* F-terminated m-HfO2(-111) (18.3 F nm⁻²), reaction Hf(OiPr)4* → Hf vacancy + Hf(OiPr)4(g) at a top Hf atom (originally bonded to 6 F; already out on the surface, 6.3 Å from its lattice site), restructured surface, 1.31 nm² supercell: HSE06-D3(BJ)//r2SCAN+rVV10 (remark: not checked against measurements; includes a rearrangement of the surface; the surface has many rebuilt forms, and lower ones may exist; the surface is metastable, as it has a lower form) etch product desorption energy 4.08 eV
* BaF2(111), reaction BaCl2* → Ba vacancy + BaCl2(g) at a top Ba atom (originally bonded to 7 F), 1.48 nm² cell: r2SCAN+rVV10 (remark: not checked against measurements) etch product desorption energy 5.98 eV
* α-AlF3(01-12) plus one AlF3 unit, reaction Al(CH3COO)3* → Al(CH3COO)3(g) at the added Al atom (originally bonded to 5 F), 1.92 nm² surface cell: ωB97M-V//r2SCAN+rVV10 (remark: not checked against measurements; a state is an ion pair, not a neutral adsorbed molecule; a state may be metastable) etch product desorption energy 4.25 eV
* fluorinated anatase TiO2(101), with 10.3 F per nm², reaction TiI* + 3 F* → Ti vacancy + TiF3I(g) at a top Ti atom (originally bonded to 4 O and 2 F), 1.16 nm² cell: HSE06-D3(BJ)//r2SCAN+rVV10 (remark: not checked against measurements) etch product desorption energy 3.90 eV